Computed values

compound & symmetry & case & theory & remark & result \\
\hline
amorphous In-Ga-Zn-O (In:Ga:Zn = 4:2:3) & - & In atom (bonded to 5 O at 2.05 to 2.35 Å), melt-quench model no. 6, without defects & DFT (r2SCAN) & such values missed their lab check, which had only other elements; a learned potential made the glass & ¹¹⁵In quadrupolar coupling constant C_Q -204 MHz; quadrupole asymmetry parameter η 0.67 \\
gas-phase reaction GeH3(NHMe) → GeH2 + MeNH2 & - & - & r2SCAN-D4//PBE0-D3(BJ) & not checked against measurements & H$_{TS}$ − H$_{reactants}$ at 298 K, single step 207.3 kJ mol⁻¹ \\
dissociative attachment (e + SnO → Sn + O⁻, gas phase) & - & - & CCSD(T)//ωB97X-D3(BJ) & not checked against measurements; an atom's spin-orbit lowering may be too small & E$_{th}$ (thermochemical, 0 K) 4.09 eV \\
bare monoclinic HfO2(-111) & - & surface Hf atom (bonded to 6 O, and to O of the adsorbate; 1.3 Å below the adsorbate-free surface's top heavy atom; one of 2 alike) beside intact adsorbed acetic acid, coverage 0.76 per nm² & HSE06 ΔSCF on r2SCAN+rVV10 geometries & its lab check passed, but had no case like this; at best metastable, as a reacted form is lower; less sure for a transition metal in a compound & Hf 4f7/2 BE shift from the substrate signal 0.05 eV \\
dissociation of CH$_2$CHCHC* into CHCHCHC* and H* on the Si-terminated TiSi(210) surface (lattice parameters b < c < a) & - & - & harmonic transition-state theory on RPBE//rev-vdW-DF2 & - & base-10 logarithm of the forward reaction rate constant in s⁻¹ at 200 °C 4.1; base-10 logarithm of the forward reaction rate constant in s⁻¹ at 300 °C 5.6; base-10 logarithm of the forward reaction rate constant in s⁻¹ at 400 °C 6.7; lg(k$_{rev}$/s⁻¹) at 300 °C, site-normalised, unit coverages 4.0 \\
CO2 adsorbed on hydroxylated wurtzite ZnO(10-10), with 3.0 terminal OH, 3.0 bridging OH and 3.0 H2O per nm² & - & coverage 0.75 per nm², intact & r2SCAN+rVV10 & at best metastable, as a reacted form is lower in r2SCAN+rVV10 & surface preparation energy (distortion to the adsorption geometry) 0.01 eV; adsorbate deformation energy 0.00 eV; interaction energy (E$_{int}$) of the distorted fragments, adsorbate and surface -0.40 eV; nonlocal correlation contribution to the adsorption energy (dispersion) -0.17 eV; ΔE$_{ZPE}$ on adsorption 0.02 eV; maximum adsorbate vibrational wavenumber (harmonic approximation) 2404 1/cm \\
gas-phase reaction IrCp(CO)(PEt3) → IrCp(PEt3) + CO & - & - & a collision-limit estimate on PBE0-D3(BJ) & not checked against measurements; a species has a lower, rearranged form & log10(k∞,max/s⁻¹) at 200 °C -16.0; log10(k∞,max/s⁻¹) at 300 °C -9.8; log10(k∞,max/s⁻¹) at 400 °C -5.5 \\
Mo & Im$\bar{3}$m & substrate-free layer, 1.12 nm thick, parallel to the (110) plane, 5-layer slab at 300 K, current in the [001] direction & PBEsol + non-self-consistent spin-orbit coupling on rescaled r2SCAN geometries & not checked against measurements & ballistic-limit G/W (chemical potential shift Δμ = -0.2 eV) 19.0 G₀/nm; ballistic-limit G/W (chemical potential shift Δμ = -0.1 eV) 19.2 G₀/nm; ballistic-limit G/W (chemical potential shift Δμ = +0.1 eV) 22.3 G₀/nm; ballistic-limit G/W (chemical potential shift Δμ = +0.2 eV) 25.1 G₀/nm \\
amorphous In-Ga-Zn oxide (In:Ga:Zn = 1:4:1) & - & In atom (bonded to 6 O; 3.34 Å from the defect) at interstitial H (charge +1; as a hydroxyl; nearest metals In at 2.5 Å, In at 2.7 Å, Ga at 3.0 Å, In at 3.2 Å and In at 3.3 Å) & LAK on r2SCAN geometries & such values missed their lab check, which had only other elements; a learned potential made the glass; the sign means little, as η is near 1 & ¹¹⁵In quadrupolar coupling constant C_Q -135 MHz \\
gas-phase dissociative electron attachment e⁻ + As(tBu)Cl2 → AsCl2⁻ + tBu & - & - & CCSD(T)//ωB97X-D3(BJ) & not checked against measurements; a ground state's spin is unsure & E$_{th}$ (thermochemical, 0 K) 0.77 eV \\
InGaZnO$_4$ (amorphous, low density, 5.24 g/cm³) & - & O atom (bonded to 1 In and 2 Ga; 3.54 Å from the defect) at an O vacancy holding one H (charge +1; as H on metal; the missing O was bonded to 2 In, 1 Ga and 1 Zn; nearest metals Ga at 1.8 Å, Zn at 2.0 Å, In at 2.5 Å, In at 3.1 Å and In at 3.7 Å) & HSE06 on r2SCAN geometries & such values missed their lab check; a learned potential made the glass & ¹⁷O C_Q 5.64 MHz \\
magnesium oxide MgO & - & arsenic atom occupying an oxygen lattice site, neutral charge state with 1 unpaired electron & DFT-PBEsol & sensitive to a small gap between the defect's levels & spring constant along the As–Mg axis for each of the 6 nearest Mg atoms 10.3 eV/Å² \\